Calculated properties

Crystal & Space group & Case & Functional & Result & experiment \\
\hline
Cu5Sc & F-43m, no. 216 & - & r2SCAN meta-GGA & cell parameter a 6.814 Å; density 7.613 g/cc; average nearest-neighbor distance ⟨d_NN⟩ 2.539 Å & - \\
Ga3Co2Mn & P4/mmm, no. 123 & - & r2SCAN meta-GGA & cell parameter a 2.788 Å; c-axis lattice parameter 9.524 Å; density 8.570 g/cc; average nearest-neighbor distance ⟨d_NN⟩ 2.499 Å; minimum first-shell distance around Mn 2.667 Å; maximum distance from Mn to its first-shell neighbors 2.788 Å & - \\
Cd4S3Te & Cm, no. 8 & under uniaxial strain of -0.5% in the [100] direction & HSE06 hybrid DFT & cell parameter a 15.73 Å; unit cell dimension b 4.295 Å; c-axis lattice parameter 7.404 Å; density 5.045 g/cc; average nearest-neighbor distance ⟨d_NN⟩ 2.586 Å; minimum first-shell distance around S 2.540 Å & - \\
RhTi2 & I4/mmm, no. 139 & biaxially strained by -3.6% in the (001) plane & r2SCAN meta-GGA & cell parameter a 2.940 Å; c-axis lattice parameter 10.22 Å; density 7.470 g/cc; average nearest-neighbor distance ⟨d_NN⟩ 2.652 Å; minimum first-shell distance around Rh 2.652 Å; maximum distance from Rh to its first-shell neighbors 2.652 Å & unstrained RhTi2 (MoSi2 type, I4/mmm): a = 3.078, c = 9.882 Å; unstrained RhTi2 (phase not stated): density = 6.76 g/cm³ \\